First-principles data

low-quartz SiO2(0001), initially bare with surface Si-O-Si linkages, after 7.0 O per square nanometer are each substituted with 2 Cl, periodic surface cell, 1.44 nm² in area by r²SCAN+rVV10 (remark: a rebuilt layer, which a real surface needn't reach) → number of broken back bonds in the cell 11
a-InGaZnO4 (cooling rate 3 K/ps), O atom (neighbours Ga at 1.91 Å (which has 5 O), Ga at 1.92 Å (5 O), Zn at 1.94 Å (4 O); 2.79 Å from the defect) at an O vacancy holding one H (charge +1; as H on metal; the missing O was bonded to 1 Ga and 3 Zn; nearest metals Ga at 1.8 Å, Zn at 1.9 Å, Zn at 2.9 Å, Zn at 3.1 Å and Ga at 3.3 Å) by r²SCAN ΔSCF (remark: not checked against measurements; a learned potential made the glass; includes a lasting rearrangement of the glass; without the cell's charged background, about 0.2 eV higher per unit of positive charge) → core-level O 1s binding-energy shift (relative to its element's mean in the defect-free film) 0.30 eV